First-principles data

[r²SCAN] Ta2NbMoP4 (P3m1), (0001) biaxial strain, ε = +1.5%: theoretical band gap Eg = 0.00 eV
[GGA-PBEsol] LaScO3 (R-3c), on the lattice of LaAlO3: mean nearest-neighbor separation = 1.999 Å, ⟨d⟩ from the Sc site to its 6 NNs = 1.940 Å
[GGA-PBEsol] Ta6GeSi (Pm-3), (001) biaxial strain, ε = -1%: density of states within about 0.2 eV of the Fermi energy = 1.022 states/eV per atom, strain energy per atom = 4.309 meV atom⁻¹, mean in-plane stress σ∥ (positive = tensile) = -4.255 GPa
[PBE+D3(BJ)] MgSn2ZnO4 (P4mm), on the lattice of CdSn2ZnO4: theoretical lowest direct band-gap energy E_dir = 1.482 eV
[PBE0@PBE] orthorhombic GeS (Pnma), (100) biaxial strain, ε = +2%: theoretical band gap Eg = 2.56 eV; vs experimental value: unstrained GeS (orthorhombic, Pnma): band gap = 1.65 eV (direct)
[GLLB-SC] Ga4Al4P7As (P3m1), uniaxial strain ∥ [0001]: +0.5%: electron band mass = 0.33 mₑ
[HSE06@PBE] Li2TaNbO6 (R-3), P = 7.5 GPa: theoretical band gap Eg = 4.86 eV
[GGA-PBE] anatase TiO2 (I41/amd), uniaxial strain ∥ [001]: -2.25%: strain energy per atom = 2.141 meV atom⁻¹, uniaxial stress (+ tensile, − compressive) = -2.472 GPa